Computed values

[HSE06] L12 MnNi3 [Pm-3m], germanium incorporated on the nickel sublattice, 1 of 24 replaced (remark: doubtful): net spin magnetic moment per cell = 47.17 Bohr magnetons
[r²SCAN] δ′-niobium nitride [P6_3/mmc], aluminum incorporated on the niobium sublattice, 1 of 18 replaced: electronic DOS in a window of about ±0.4 eV centered on the Fermi energy = 0.240 states/eV per atom
[r²SCAN] B20 manganese monosilicide, (001)-oriented surface, d_slab = 8.9 Å (remark: doubtful): workfunction = 4.44 eV
[r²SCAN+rVV10] tetragonal intermetallic TiPt2Cu [P4/mmm], zinc incorporated on the copper sublattice, 1 of 8 replaced: electronic DOS in a window of about ±0.4 eV centered on the Fermi energy = 0.424 states/eV per atom